Computed values

H adsorbed on the Al/Ir-terminated (110) surface of IrAl with 8.8 preadsorbed Cl atoms per nm², 1.02 nm² surface supercell
functional: rev-vdW-DF2
remark: the surface itself rearranges
shortest interfacial H–Ir bond, adsorbate H to surface Ir: 1.63 Å

atomic H adsorbed on Ir(111) precovered with 2.9 I per nm², 1.03 nm² cell
functional: rev-vdW-DF2
shortest interfacial H–Ir bond, adsorbate H to surface Ir: 1.60 Å